At the r²SCAN+SOC level, Au_Pd in BCaPdPt₃ in P6/mmm (1 out of 6) shows a N(E) within ~0.4 eV of E_F of 0.398 states/eV per atom. According to DFT-HSE06, V_Sn⁰ (site 2 of 8) in CSi₇Sn₈ in P1 (32-atom simulation cell) has a N(E) within ~0.4 eV of E_F of 0.198 states/eV per atom. At the DFT-HSE06 level, P substituting for Si (site 1 of 7) in Sn4Ge5Si7 in Cm (1 in 14) shows a N(E) within ~0.4 eV of E_F of 0.149 states/eV per atom. According to DFT-r2SCAN, V_Ta⁰ in C₃Nb₅Ta in R3 (36-atom simulation cell) has a N(E) within ~0.4 eV of E_F of 0.487 states/eV per atom. According to r²SCAN+SOC, Asᵢ⁰ in AsLa₈S₃Te₄ in R3̄m (32-atom simulation cell) has a N(E) within ~0.4 eV of E_F of 0.431 states/eV per atom. According to MVS, Mo₃PtS₃SeTe₄ in R3m has a N(E) within ~0.4 eV of E_F of 0.292 states/eV per atom. According to DFT-PBEsol, Li_Cu in Cu₆TaTi₂ in P6/mmm (with 16.7% lithium) has a N(E) within ~0.4 eV of E_F of 0.599 states/eV per atom. At the DFT-PBEsol level, In_Si in Sc₃Si₂Zn₄ in P31m (1 out of 6) shows a N(E) within ~0.4 eV of E_F of 0.339 states/eV per atom. According to DFT-r2SCAN, Te substituting for Sb in famatinite Cu3SbS4 in I-42m (1 in 4) has a N(E) within ~0.4 eV of E_F of 0.305 states/eV per atom. According to DFT-r2SCAN, GeIr₃Si₂Ti₃ in P6̄ has a N(E) within ~0.4 eV of E_F of 0.611 states/eV per atom. At the DFT-PBEsol level, V_W⁰ (next to 6 N) in CN₂TaW₂ in P3m1 (24-atom simulation cell) shows a N(E) within ~0.4 eV of E_F of 0.279 states/eV per atom. At the MS-B86bl level, a neutral La vacancy in SrLa2AlO in P4/mmm (30-atom cell) shows a N(E) within ~0.4 eV of E_F of 0.525 states/eV per atom.